compound; symmetry; method; result
Au12Cu6Pd; R-3; DFT-r2SCAN; "electric field gradient Vzz at Cu 0.52 ×10²¹ V/m²; asymmetry parameter of the electric field gradient at Cu 0.94; magnitude of CQ(Cu) 2.77 MHz; Cu NQR frequency ν_NQR (highest line) 1.57 MHz"
CoCu3S4; I-42m; DFT-r2SCAN; "electric field gradient Vzz at Co -1.53 ×10²¹ V/m²; asymmetry parameter of the electric field gradient at Co 0.00; magnitude of CQ(Co) 15.5 MHz; Co NQR frequency ν_NQR (highest line) 3.32 MHz; electric field gradient Vzz at S -0.57 ×10²¹ V/m²; asymmetry parameter of the electric field gradient at S 0.77"
C14H8N2O8; P-1; r2SCAN+rVV10; "electric field gradient Vzz at N -6.95 ×10²¹ V/m²; asymmetry parameter of the electric field gradient at N 0.21; magnitude of CQ(N) 3.44 MHz; N NQR frequency ν_NQR (highest line) 2.76 MHz"
YCuGe2; P21/m; DFT-r2SCAN; "electric field gradient Vzz at Y 1.05 ×10²¹ V/m²; asymmetry parameter of the electric field gradient at Y 0.19; electric field gradient Vzz at Cu 0.84 ×10²¹ V/m²; asymmetry parameter of the electric field gradient at Cu 0.11; magnitude of CQ(Cu) 4.48 MHz; Cu NQR frequency ν_NQR (highest line) 2.24 MHz"
TlGdP2O8; I-4m2; DFT-r2SCAN; "electric field gradient Vzz at Tl -9.86 ×10²¹ V/m²; asymmetry parameter of the electric field gradient at Tl 0.00; electric field gradient Vzz at Gd -9.76 ×10²¹ V/m²; asymmetry parameter of the electric field gradient at Gd 0.00; magnitude of CQ(Gd) 300 MHz; Gd NQR frequency ν_NQR (highest line) 150 MHz"
Nb2ZrZnO8; P2; DFT-r2SCAN; "electric field gradient Vzz at Zn 3.23 ×10²¹ V/m²; asymmetry parameter of the electric field gradient at Zn 0.55; magnitude of CQ(Zn) 9.54 MHz; Zn NQR frequency ν_NQR (highest line) 2.72 MHz; electric field gradient Vzz at Zr 5.73 ×10²¹ V/m²; asymmetry parameter of the electric field gradient at Zr 0.26"
PdRu2La6Br3; C2/m; r2SCAN+rVV10; "electric field gradient Vzz at Ru -7.35 ×10²¹ V/m²; asymmetry parameter of the electric field gradient at Ru 0.80; magnitude of CQ(Ru) 81.8 MHz; Ru NQR frequency ν_NQR (highest line) 22.4 MHz"
TlAg3HfS4; P-43m; r2SCAN+rVV10; "electric field gradient Vzz at Tl 0.00 ×10²¹ V/m²; electric field gradient Vzz at Ag -3.60 ×10²¹ V/m²; asymmetry parameter of the electric field gradient at Ag 0.00; electric field gradient Vzz at Hf 0.00 ×10²¹ V/m²; electric field gradient Vzz at S -4.36 ×10²¹ V/m²; asymmetry parameter of the electric field gradient at S 0.00"
SrIr3Si2; Imma; DFT-r2SCAN; "electric field gradient Vzz at Sr 6.91 ×10²¹ V/m²; asymmetry parameter of the electric field gradient at Sr 0.09; magnitude of CQ(Sr) 50.9 MHz; Sr NQR frequency ν_NQR (highest line) 8.48 MHz; electric field gradient Vzz at Si -2.93 ×10²¹ V/m²; asymmetry parameter of the electric field gradient at Si 0.72"
CuPr2O4; Cmce; r2SCAN+U; "electric field gradient Vzz at Cu -12.8 ×10²¹ V/m²; asymmetry parameter of the electric field gradient at Cu 0.12; magnitude of CQ(Cu) 68.2 MHz; Cu NQR frequency ν_NQR (highest line) 34.2 MHz"
CeZnSi; P-6m2; DFT-r2SCAN; "electric field gradient Vzz at Zn 2.57 ×10²¹ V/m²; asymmetry parameter of the electric field gradient at Zn 0.07; magnitude of CQ(Zn) 7.58 MHz; Zn NQR frequency ν_NQR (highest line) 2.27 MHz; electric field gradient Vzz at Si -0.99 ×10²¹ V/m²; asymmetry parameter of the electric field gradient at Si 0.14"
GaNb4C2Sb; P-6m2; DFT-r2SCAN; "electric field gradient Vzz at Sb -15.9 ×10²¹ V/m²; asymmetry parameter of the electric field gradient at Sb 0.00; magnitude of CQ(Sb) 209 MHz; Sb NQR frequency ν_NQR (highest line) 62.7 MHz"